compound & symmetry & functional & result \\
\hline
L12 PtCu₃ & - & DFT (r2SCAN) & DOS within ~0.2 eV of EF 0.446 states/eV per atom; mean carrier speed at the Fermi energy 5.979 10⁵ m/s; Hill shear modulus 62.84 GPa; isotropic Young's modulus in the Voigt–Reuss–Hill (VRH) scheme 169.9 GPa; elastic stiffness coefficient c11 238.5 GPa; elastic stiffness coefficient c12 167.5 GPa \\
NiCo2Ge2 & P3m1 & r2SCAN+rVV10 & DOS within ~0.2 eV of EF 0.807 states/eV per atom \\